OSn, 2D form, +3% uniaxial strain along the shortest lattice vector, other dimensions fixed
functional: r²SCAN
valence band maximum below the vacuum level: 5.7 eV

Bi2Te3, sheet
functional: HSE06@PBE
valence band maximum below the vacuum level: 5.7 eV

CaHI, sheet
functional: PBE+SOC
valence band maximum below the vacuum level: 6.2 eV

GaSe, sheet, +1.6% biaxial strain in its plane
functional: GGA-PBEsol
valence band maximum below the vacuum level: 5.8 eV

BiSb3Se3Te3, 2D form
functional: GGA-PBEsol
remark: doubtful
valence band maximum below the vacuum level: 5.5 eV

S4SnZr, 2D form
functional: GGA-PBE
valence band maximum below the vacuum level: 6.6 eV

Sn2Ge2Se5S3, sheet, +1.2% biaxial strain in its plane
functional: HSE06@PBE
remark: doubtful
valence band maximum below the vacuum level: 6.6 eV

AsSe3Sn, 2D form
functional: HSE03
valence band maximum below the vacuum level: 5.4 eV

Ga2SSe, 2D form
functional: DFT-LDA
remark: doubtful
valence band maximum below the vacuum level: 6.2 eV

Cl3I3PbTi, 2D form
functional: WC
valence band maximum below the vacuum level: 6.4 eV

Bi2SeTe2, 2D form
functional: optB88-vdW
remark: doubtful
valence band maximum below the vacuum level: 6.1 eV

GaN, 2D form
functional: MS2
valence band maximum below the vacuum level: 5.4 eV

CdO2Pb, 2D form, isotropic in-plane strain of -1%
functional: PBE+D3
remark: doubtful
valence band maximum below the vacuum level: 4.0 eV

CrGeTe3, 2D form, isotropic in-plane strain of +3.6%
functional: TPSS
valence band maximum below the vacuum level: 5.4 eV

Pt3SSe4Te, 2D form, +1.6% uniaxial strain along the shortest lattice vector, other dimensions fixed
functional: GGA-PBEsol
remark: doubtful
valence band maximum below the vacuum level: 5.8 eV

S2W, 2D form, keeping the WSe2 lattice
functional: LAK
valence band maximum below the vacuum level: 5.6 eV